Simulation summary

Crystal  Symmetry  System  Functional  Remark  Result
tetragonal PbZrSrBaO6  No. 131  -  DFT (PBEsol)  -  ΔHf -2.58 eV/atom
TaN  -  (11-20) slab, about 10 Å thick, with V for the outermost Ta  DFT (PBE)  -  magnetization M 0.23 μB per atom
2H-WSe2  P63/mmc  V substituting for W, under -0.5% of biaxial strain in the (0001) plane, 25% V  vdW-DF-C09  doubtful: the moment doesn't fit the electron count, so bands are partly filled on this k-mesh  total spin moment ms of the cell 0.767 Bohr magnetons; largest single-site spin moment (m_max) 0.838 Bohr magnetons
trigonal AlTaHfC  No. 164  neutral antisite Ta on the Al sublattice (Ta(Al)), 32-atom cell, from the pure elements  DFT (PBE)  doubtful  ΔEf 1.57 eV